formula & symmetry & system & theory & mean transverse strain ε$_{trans}$ [%] \\
\hline
tetragonal BiInPt$_6$ & P4/mmm & uniaxially strained by +1.5% along [001] & GGA-PBE & -0.593 \\
Ni3IrGe2Si2 & I4mm & -2% uniaxial strain along [110] & GGA-PBE & 0.929 \\
rhombohedral NbTaLi$_2$S$_6$ & R$\bar{3}$ & uniaxially strained by -1.5% along [0001] & GGA-PBEsol & 0.546 \\
hexagonal AlCu & P$\bar{6}$m2 & uniaxially strained by -1.5% along [0001] & GGA-PBE & 0.429 \\
rhombohedral GaBAsP & R3m & uniaxially strained by +1.5% along [1$\bar{1}$00] & r2SCAN+rVV10 & -0.258 \\
rhombohedral Ga$_2$PBi & R3m & uniaxially strained by -2% along [0001] & GGA-PBE & 0.480 \\
rhombohedral PbAg$_2$Ba & R$\bar{3}$m & uniaxially strained by -2% along [0001] & GGA-PBEsol & 0.320 \\
tetragonal Co$_6$FeMn & P4/mmm & uniaxially strained by -1.6% along [110] & LDA & 0.378 \\
CdZnTe2 & P3m1 & -0.75% uniaxial strain along [11-20] & GGA-PBEsol & 0.227 \\
trigonal In$_4$Cu$_7$Pd & P$\bar{3}$m1 & uniaxially strained by -1% along [11$\bar{2}$0] & GGA-PBEsol & 0.500 \\
Co3NiSi4 & R3 & +2.4% uniaxial strain along [0001] & LDA & -0.642 \\
trigonal GaIn$_5$P$_6$ & P3m1 & uniaxially strained by +0.75% along [0001] & GGA-PBEsol & -0.175 \\